4H-SiC (P6_3mc), fluorine–titanium complex (F_i–Ti_Si), 4H polytype, charge +1, nearly C3v symmetry / RPBE at r2SCAN's lattice / F–C bond length at the defect: 1.453 Å
Mo(110), with half a layer of O in threefold hollows (2×1), F atom (bonded to C) of intact adsorbed CF2, coverage 0.89 per nm² / r2SCAN+rVV10 / internuclear distance of the fluorine-carbon bond: 1.34 Å / perpendicular height above the outermost heavy atom of the adsorbate-free substrate: 1.6 Å
clean (0001) surface of β-Si3N4, F atom (in C4F5; bonded to C, and to Si of the surface) of reacted octafluorocyclobutane (split into C4F5 (on N and Si) and 3 × F (on Si)), θ = 0.67 nm⁻² / r2SCAN+rVV10 (remark: the surface is metastable, as it has a lower form; other products may be lower) / internuclear distance of the fluorine-carbon bond: 1.57 Å / F–Si(surf) bond length: 1.76 Å / perpendicular height above the outermost heavy atom of the adsorbate-free substrate: 1.1 Å